Compound & Symmetry & Case & Theory & Result & observed \\
\hline
MgTi2N3 & Immm, No. 71 & - & r2SCAN & mass per unit volume 4.70 g/cm³; energy relative to competing phases 4 meV atom⁻¹; cohesive energy of the solid 5.94 eV atom⁻¹; density of states at the Fermi level 0.26 per eV per atom & - \\
GaVO4 & P2/c & - & HSEsol, of the electrons alone, at long wavelengths & RI 1.729; n_max − n_min 0.049 & - \\
wolframite indium orthotantalate & - & - & r2SCAN, Reuss's bound at 300 K & r2SCAN Reuss-averaged bulk modulus at 300 K 185.5 GPa & bulk modulus 179 GPa (wolframite) \\
Zn2(SeO3)F2 & Pnma, No. 62 & - & HSE06 & largest eigenvalue of the κl tensor at 300 K (HSE06 + BTE) 3.46 W/(m·K) & - \\
Ta16CuGa7C4 & R3m, No. 160 & - & r2SCAN & mass per unit volume 13.97 g/cm³; energy relative to competing phases 58 meV atom⁻¹; cohesive energy of the solid 6.92 eV atom⁻¹; density of states at the Fermi level 0.22 per eV per atom & - \\
TiAuIn & F-43m, No. 216 & temperature: 300 & Boltzmann equation in r2SCAN & Tr(κL)/3 (r2SCAN, T = 300 K) 13.15 W/(m·K); smallest eigenvalue of the κL tensor at 300 K (r2SCAN-BTE) 13.15 W/(m·K); r2SCAN Boltzmann-transport lattice thermal conductivity anisotropy (highest/lowest direction) at 300 K 1.00; mean relative phonon linewidth at 300 K (BTE, r2SCAN) 0.81 %; relative coherence contribution to the lattice thermal conductivity at 300 K (BTE, r2SCAN) 0.60 % & - \\
Li12Ca2La2Te3 & P4/nmm, No. 129 & - & PBEsol & B0 23 GPa & - \\
YAg2Zn2GaTe2O12(1 1 0) & I4_1/acd, No. 142 & - & r2SCAN & surface formation energy 1.48 J m-2 & - \\
Fe2NiSi & F-43m & double counting: fixed, bands: r2scan, kelvin: 600 & r2SCAN+DMFT at 600 K with a fixed double counting, paramagnetic, with an assumed rate for phonons & dc resistivity ρ at T = 600 K (DMFT) 179 μΩ·cm; DMFT Seebeck coefficient at 600 K -25 μV/K & - \\
ReO2 & Pbcn & - & PBEsol & ΔEf -1.58 eV atom⁻¹ & formation enthalpy -449 kJ/mol (orthorhombic, 298 K) \\
Sr2ReC2(0 1 1) & Pnma, No. 62 & - & PBEsol & surface formation energy 0.78 J m-2 & - \\
Ca8Pd & Fm-3m, No. 225 & - & r2SCAN & cell volume per atom 39.7 Å³/atom & - \\
Ca4PtGa12 & Im-3m, No. 229 & - & a learned potential, at 300 K with vibrations, on a structure that the potential relaxed and DFT didn't & finite-temperature volume V at 300 K (MLIP, vibrations included) 19.69 Å³/atom & - \\
Li5MgZnAs3 & P6_3mc, No. 186 & - & DD-RSH-CAM with spin-orbit coupling & calculated excess of the smallest direct bandgap over the fundamental bandgap at the DD-RSH-CAM level 0.00 eV & - \\
La3Ga5O12 & Ia-3d & - & PBE0 & Eg (PBE0) 5.49 eV & - \\
Cd2ZnAs6 & F222, No. 22 & temperature: 300 & Boltzmann equation in r2SCAN+rVV10 & Tr(κL)/3 at 300 K from DFT (r2SCAN) and the Boltzmann transport equation 2.29 W/(m·K); smallest eigenvalue of the κL tensor at 300 K (r2SCAN-BTE) 1.87 W/(m·K); r2SCAN Boltzmann-transport lattice thermal conductivity anisotropy (highest/lowest direction) at 300 K 1.68; mean relative phonon linewidth at 300 K (BTE, r2SCAN) 2.05 % & - \\